DFT results

adsorbate-free α-Al2O3(1-102), ordered monolayer of the sulfonic acid C10H5F17O3S (R-SO3H → RSO3* + H*, R = 1H,1H,2H,2H-perfluorodecyl, H* on a surface anion), coverage 3.08 molecules nm⁻², 3 per surface cell | BEEF-vdW on rev-vdW-DF2 geometries (remark: this kind of calculation missed its lab check; such changes were mostly too negative) | work function shift ΔΦ on coating (vacuum-level step, excluding band bending) 0.70 eV
Ga-Zn-O in the amorphous phase (Ga:Zn at. ratio 1:1), Ga atom (bonded to 4 O at 1.81 to 1.95 Å) (the higher in coupling of 2 such), defect-free, melt-quenched sample 5 | r²SCAN with semicore states (remark: such values missed their lab check; a learned potential made the glass) | quadrupole interaction constant C_Q of the ⁷¹Ga nucleus 28.2 MHz
vanadium mononitride (VN) in P-6m2, No. 187, Na_V defect | PBEsol on r²SCAN geometries (remark: not checked against measurements; a structure wasn't relaxed in its final electronic state) | heat of solution of sodium (references: bulk Na and bulk V) 5.66 eV
adsorbate-free rutile-type SnO2(110), ligand transfer O* + COF2 → O-COF* + F*, which hands F to a top Sn atom (originally bonded to 5 O), simulation cell with a 1.29 nm² cross-section parallel to the surface | HSE06-D3(BJ)//r²SCAN+rVV10 (remark: not checked against measurements; a barrierless path may exist; a higher saddle may lie on the way; sensitive to the slab's thickness; the saddle covers only a later part of the step; the saddle covers only part of the step) | activation energy of the reverse reaction 1.81 eV